Calculated properties

AlCoPb16O32 [P2, #3], spin polarisation off; r²SCAN; E_f: -1.1 eV atom⁻¹
Mg3N2 [Ia-3]; r²SCAN; E_f: -0.9 eV atom⁻¹ [measured: formation enthalpy -461 kJ/mol (cubic)]
HgGa2Te2 [R-3m]; rev-vdW-DF2; E_f: -0.2 eV atom⁻¹
Ru15B24P [P3m1, #156]; r²SCAN; E_f: -0.2 eV atom⁻¹
La3AsS6 [Cmc21]; r²SCAN; E_f: -1.9 eV atom⁻¹
Pu3InN [Pm-3m]; r²SCAN; E_f: -0.9 eV atom⁻¹
DySe2 [P4/nmm]; r²SCAN+rVV10; E_f: -1.8 eV atom⁻¹
Sc4S3 [Cmmm, #65]; r²SCAN; E_f: -1.8 eV atom⁻¹
MnNdO4 [I41/amd, #141]; r²SCAN; E_f: -2.6 eV atom⁻¹
Zr5Sb3Se [P63/mcm, #193]; PBEsol; E_f: -0.9 eV atom⁻¹
Zn8Mg23PbS32 [P-42m, #111]; r²SCANh; E_f: -1.5 eV atom⁻¹
In3CsO5 [Pnma, #62]; r²SCAN; E_f: -1.8 eV atom⁻¹
ZnZr2Sb3 [P-4m2, #115]; r²SCAN; E_f: -0.6 eV atom⁻¹
BeFe4Si2B [I4/mcm, #140]; r²SCAN; E_f: -0.1 eV atom⁻¹
VMo2O6 [Pmn21]; r²SCAN+U; E_f: -2.2 eV atom⁻¹
ZrNi5B2 [C2/m]; r²SCAN; E_f: -0.3 eV atom⁻¹